Computed values

formula, case, theory, C 2p weight in the hole orbital created by vertical ionization [%], Pd 4d weight in the hole orbital created by vertical ionization [%], √⟨r²⟩ of the orbital emptied upon vertical ionization [Å]
gaseous Pd(MeCp)(allyl), name: (allyl)(methylcyclopentadienyl)palladium, ωB97M-V//ωB97X-D3(BJ), 74, 23, 2.0